First-principles data

- Cu2Al2Si5Se6S4 (space group C2): r²SCAN+rVV10 calculated Eg 1.59 eV
- Zr4RhIn (space group P4/mmm), neutral In vacancy, In-rich: r2SCAN energy of formation 4.07 eV
- Lu4Ta12O35S (space group P1): r²SCANh E_f -3.22 eV per atom
- Ba2ScZrSn2 (space group P-4m2): r²SCAN+rVV10 average surface energy γ_avg of the Wulff particle 0.61 J m⁻², area fraction of the dominant facet family in the Wulff shape 51 %, flatness of the crystal's equilibrium form 2.34, elongation ratio of the Wulff shape 1, Wulff crystal sphericity 0.81, energy of formation of a 5 nm nanocrystal -0.432 eV per atom
- Mo3ZnSi5 (space group Fdd2): r2SCAN average volume per atom 13.6 Å³ per atom
- Y4Zr3O12 (space group P-1), (111) surface: r2SCAN IP 6.34 eV
- KNaMgSnSe4 (space group P-42c): r²SCAN+rVV10 G 15 GPa, Young's modulus of elasticity 39 GPa
- Y3Pt5Se (space group I4/mmm): r2SCAN E_f -1.35 eV per atom